According to r2SCAN, Sc₃ZrC₂Se₂ in P3m1 has an occupation n_3d per Sc atom of 1.7, a band center ε_3d − EF of occupied Sc states of -3.04 eV, an occupation n_4d per Zr atom of 2.8, an occupation n_2p per C atom of 3.5, a band center ε_2p − EF of occupied C states of -2.50 eV and an occupation n_4p per Se atom of 4.7. According to r2SCAN, barium magnesium aluminum germanide (Ba₂Mg₃AlGe₄) in P4̄m2 has a (ρλ)_max (worst transport axis) of 337 ×10⁻¹⁶ Ω m².